DFT results

[transition-state theory on ωB97M-V//r2SCAN+rVV10] a-SiO₂ with a surface OH coverage of 4.1 per nm², bis(cyclopentadienyl)dimethylhafnium adsorbed on a full inhibitor layer of (dimethylamino)trimethylsilane (bound by SiMe3(NMe2) + H* → SiC3H9* + C2H7N; 2.8 per nm²), less one molecule per cell,, A = 1.45 nm², P = 10 Pa (remark: not checked against measurements; one patch of a glass that a learned potential made; the slab has a lower form; with estimated vibrations): lg θeq for molecular adsorption at 250 °C, with no reactions considered = -6.2
[scalar-relativistic MP2] an isolated pair of neutral Cl and La atoms, lowest electronic state found, relative to the separate atoms (remark: not checked against measurements): interatomic potential energy U(r) at r = 1.5 Å = 21.78 eV, interatomic potential energy U(r) at r = 1.6 Å = 12.90 eV, interatomic potential energy U(r) at r = 1.8 Å = 2.537 eV, interatomic potential energy U(r) at r = 2 Å = -2.428 eV, interatomic potential energy U(r) at r = 2.2 Å = -4.628 eV
[PBE0-D3(BJ)] gaseous Nb(CF3)Cl4: R(Nb-C), central atom-ligand = 2.264 Å, shortest Nb–Cl bond distance between the central atom and a ligand = 2.248 Å, upper end of the range of central Nb to ligand Cl distances = 2.283 Å, intrinsic atomic orbital charge on the central Nb = 1.23 e, Q_Bader of the central Nb = 2.34 e
[r2SCAN+rVV10//rev-vdW-DF2] the reaction Ru(chd)(CO)3* + O* → Ru(cyclo[CH2CHCHCHCHCH])(CO)3* + OH* on Ru(10-15), chd: 1,3-cyclohexadiene (remark: the same calculation in rev-vdW-DF2 missed its lab check; the barrier may be far too high, as the path may not begin at the reactant's lowest pose): E_act vs. separately adsorbed reactants = 1.52 eV
[HSE06 at r2SCAN's lattice] CuAu-type In₀.₅Ga₀.₅As, C(As), In and Ga in alternate (001) planes (the real alloy is mostly random), charge -1, C2v symmetry, local vibrational mode: the highest of 3: harmonic wavenumber for a supercell of 64 lattice sites with single-k-point sampling = 571 1/cm
[scalar-relativistic Hartree-Fock] neutral Rb atom interacting with a neutral Mo atom in vacuum, lowest-lying state found, measured from the free-atom dissociation limit (remark: not checked against measurements): interatomic potential energy U(r) at r = 2.4 Å = 2.355 eV, interatomic potential energy U(r) at r = 2.6 Å = 1.471 eV, interatomic potential energy U(r) at r = 2.8 Å = 0.909 eV, interatomic potential energy U(r) at r = 3 Å = 0.541 eV
[optB88-vdW//r2SCAN+rVV10] W(110) (clean surface), reaction HfCp(NMe2)3 → Hf(C5H5)(NMe2)2* + NMe2* (HfCp(NMe2)3 = (cyclopentadienyl)tris(dimethylamido)hafnium) at a full inhibitor layer of pyrrole (bound by pyrrole → C4H4N* + ½ H2; 4.7 per nm²), less one molecule per cell,, in-plane cell area 1.48 nm² (remark: not checked against measurements; from a constrained structure, not a true saddle; the inhibitors move aside, over an unknown barrier): ETS − E(separated reactants) = 1.29 eV, activation barrier from the adsorbed state = 2.61 eV, ΔETS, inhibited minus uninhibited surface, each at its best site = 3.52 eV
[CCSD(T)//ωB97X-D3(BJ)] gas-phase ion-pair formation e⁻ + InMe3(PH3) → InMe3⁻ + PH3⁺ + e⁻ (remark: not checked against measurements): Eth (thermochemical, 0 K) = 9.84 eV
[HSE06 (relaxed in HSE06)] oxygen vacancy (V_O) in amorphous indium gallium oxide with In:Ga = 1:2, 180-atom cell, configuration 2, Fermi energy at the conduction band edge, ½O₂ reference (remark: a learned potential made the glass; not checked against measurements; corrected for the glass's own relaxation): formation energy of the most favorable site in the +2 charge state = 2.53 eV
[vdW-DF2] AlEt3 adsorbed on bare CoSi2(111), ending in a Si-Co-Si trilayer, coverage 0.91 per nm², reacted: split into AlC2H5 (on Co and Si) and 2 × C2H5 (on Si), 2 Al-C bonds opened (remark: not checked against measurements; counts from the monomer, though the vapour can be largely dimers; other products may be lower): reactive adsorption energy E_ads vs. gas-phase adsorbate (more negative = stronger binding) = -2.15 eV
[HSE06 + one-dimensional multiphonon theory] α-Al₂O₃, Irᵢ, spin-polarized, total moment 0 μB at charge state +1 and 1 μB at charge state 0 (remark: one charge is never the lowest (negative U); from an extrapolated curve; depends on where the coupling is taken; such values missed their lab check badly, and real capture can be far faster): electron capture cross-section σn at 300 K via direct multiphonon emission, defect charge q = +1 before capture = 9.3e-14 cm², electron capture cross-section σn at 150 K via direct multiphonon emission, defect charge q = +1 before capture = 1.5e-13 cm², electron capture cross-section σn at 450 K via direct multiphonon emission, defect charge q = +1 before capture = 7.1e-14 cm², Cn (300 K, direct multiphonon capture, defect charge q = +1 before capture) = 1.8e-06 cm³/s, Ea of the electron capture cross section around 300 K, defect initially in charge state +1 = -0.02 eV
[r2SCAN] fcc Cu(111) / Pnma Ru2Si(010) junction, listed bottom to top, common cell with 20:3 surface unit cells, peak strain 1.8%, successive crystals' close-packed directions rotated 2° (remark: an idealized interface): interplanar distance across the Cu/Ru₂Si interface (Cu lower, Ru₂Si upper) = 2.22 Å, nearest-neighbour Cu–Si distance from the lower Cu to the upper Ru₂Si = 2.34 Å, nearest-neighbour Cu–Ru distance from the lower Cu to the upper Ru₂Si = 2.44 Å